Computed values

LaY₉In₂ (space group P4/mmm) by DFT (r2SCAN) → number of electrons outside the atoms per formula unit 0.28
Li₃Tl₃CdI₈ (space group R3̄m) by r2SCAN+rVV10 → energy above hull (E_hull) 38 meV atom⁻¹, cohesion energy 2.61 eV/atom, ρ 5.54 g/cm3, formation energy with SOC -0.906 eV/atom
AuSiF₆ (space group P1̄) by DFT (r2SCAN) → elastic constant C45 5.3 GPa, elastic constant C46 6.7 GPa, elastic constant C56 15.1 GPa
TiVIn₂ (space group P4/mmm) by DFT (r2SCAN) → abs. cross section per particle volume (small sphere in water, 400–700 nm) 13 μm²/μm³, abs. cross section per particle volume (small sphere in water, 700–1350 nm) 5.4 μm²/μm³
CsCoSbCl₆ (space group P312) by r2SCAN+U+rVV10 → effective hole mass parallel to the ab plane 10 m_e
AlSBr (space group Pca2₁) by r2SCAN+rVV10 → energy above hull (E_hull) 0.0 meV atom⁻¹, cohesion energy 4.03 eV/atom, ρ 2.92 g/cm3
SrZnNi(PO₄)₂ (space group P1̄) by r2SCAN+U → net spin moment 0.00 μB per atom
SrAl₂B₂₈ (space group P1) by DFT (r2SCAN) → formation energy -0.14 eV/atom
La₂Al₂Ge₃ (space group C2/m) by DFT (r2SCAN) → avg. Bader charge (La) 1.45 e, avg. Bader charge (Al) 1.53 e, avg. Bader charge (Ge) -1.98 e
AgHgI (space group Pm) by r2SCAN+rVV10 → Ag 4d orbital occupancy per atom 9.9, occupied Ag 4d band center relative to the valence band maximum -3.68 eV, Hg 5d orbital occupancy per atom 10, occupied Hg 5d band center relative to the valence band maximum -6.09 eV, I 5p orbital occupancy per atom 5.5, occupied I 5p band center relative to the valence band maximum -2.66 eV
Ba₄CdRe₂O₁₂ (space group R3m) by r2SCAN shifted to the HSE06 gap → n_∞ 2.18, clamped-ion dielectric permittivity ε(∞) 4.75, refractive index at a wavelength of 589 nm 2.28, birefringence in the long-wavelength limit 0.033, double refraction for 589 nm light 0.039, Abbe number 15
Na3Th(PO4)(P2O7) (space group P-1) by DFT (r2SCAN) → elastic constant C24 0.8 GPa, elastic constant C25 4.4 GPa, elastic constant C26 -6.8 GPa, elastic constant C34 -5.5 GPa, elastic constant C35 1.2 GPa, elastic constant C36 0.1 GPa
Na₂BaThTe₄ (space group P2/m) by r2SCAN+rVV10 → E(VB) − E(VB−1) 0.00 eV
Zr₂Ru₅B₂Sb (space group P4/mbm) by DFT (r2SCAN) → mean atoms-in-molecules (AIM) basin volume for Zr 12.5 Å³, mean atoms-in-molecules (AIM) basin volume for Ru 16.3 Å³, mean atoms-in-molecules (AIM) basin volume for B 7.9 Å³, mean atoms-in-molecules (AIM) basin volume for Sb 16.7 Å³
Ca4AgSn3 (space group P4/mmm) by DFT (r2SCAN) → mean imaginary part of the interband dielectric function from 800 to 2500 nm 30
SrPtZnGa (space group R3m) by DFT (r2SCAN) → avg. Bader charge (Sr) 1.40 e, avg. Bader charge (Pt) -1.54 e, avg. Bader charge (Zn) -0.06 e, avg. Bader charge (Ga) 0.20 e